[PBE+D3(BJ)] SiSSe (#156), applied [11̄00]–[0001] shear of +0.75%: mean NN distance = 2.371 Å, minimum first-shell distance around Se = 2.428 Å, d_max from Se to its first coordination shell = 2.430 Å
[PBE+U] PbCr₃O₇ (#11): enthalpy of formation = -1.90 eV per atom
[revTPSS] SrPbTiSnO₆ (#99) (remark: doubtful): hole conductivity effective mass (directional harmonic mean) = 1.367 m0
[PBEsol] CsNaF2 (P4/mmm): mass density = 3.723 g/cm^3, mean NN distance = 2.769 Å, cell length a = 3.952 Å, lattice constant c = 5.539 Å, average of the 6 shortest interatomic distances from the Na site = 2.786 Å
[LDA (VWN)] WRuAs₂Cl₂ (#187): density of states N(E) averaged over approximately EF ± 0.2 eV = 0.490 states/eV per atom
[WC] TaVO₅ (#10): calculated direct band gap = 1.038 eV
[PBE] ordered Sn₀.₇₅Si₀.₂₅O₂ (#47), (010) in-plane biaxial strain of +1%: V/N = 11.6 Å³/atom
[PBE] In4GaPSb4 (Cm), -2% biaxial strain in the (010) plane: V/N = 32.0 Å³/atom
[PBE] ordered Cd₀.₂₅Zn₀.₇₅O (#38): V/N = 13.5 Å³/atom
[PBE] WMo₂Si₆ (#21), (001) in-plane biaxial strain of -4.5%: total energy per atom referenced to zero strain = 82.36 meV atom⁻¹, mean biaxial stress (tension positive) = -23.73 GPa
[r2SCAN] KSb₂ (#12): density of states N(E) averaged over approximately EF ± 0.4 eV = 0.330 states/eV per atom
[r2SCAN] TaNbMo₂P₄ (#38), (001) in-plane biaxial strain of +3%: density of states N(E) averaged over approximately EF ± 0.2 eV = 0.495 states/eV per atom, total energy per atom referenced to zero strain = 35.11 meV atom⁻¹, mean biaxial stress (tension positive) = 11.91 GPa